At the BEEF-vdW level, indium-site titanium in InSb (substituted fraction x = 1/16) (remark: doubtful: the moment doesn't fit the electron count, so bands are partly filled on this k-mesh) shows a computed HOMO-LUMO energy gap ΔEHL of 0.000 eV.

According to DFT-r2SCAN, Zn2MoZr3 [Cmmm, no. 65] has a ΔEf of -0.23 eV per atom.

At the DFT-r2SCAN level, a (010)-oriented surface of Mo3Nb2Ta [Cmmm, no. 65] (9.2 Å thin film) shows an E_vac − EF of 4.61 eV.

According to DFT-PBEsol, a (010)-oriented surface of SnCdGe2O6 [C2/c, no. 15] (10.0 Å thin film) has an ionization potential of 5.42 eV.

At the r2SCAN+rVV10 level, Sb substituting for Sn in CaLaAuSn [F-43m] (1 in 8) (remark: doubtful) shows a substitution energy E_sub of -0.80 eV.

According to DFT-HSE06, GaAu [Pnma, no. 62] (remark: doubtful: it includes the strain energy of another functional's geometry) has a ΔEf of -0.23 eV per atom.

According to r2SCAN+D3(BJ)-ATM, Ga5P3As2 [Cm] (remark: doubtful) has an electron band mass of 0.20 mₑ.

According to DFT-r2SCAN, copper-site nickel in V4Cu3NaO12 [Im-3, no. 204] (substituted fraction x = 1/6) has a substitution energy E_sub of -0.99 eV.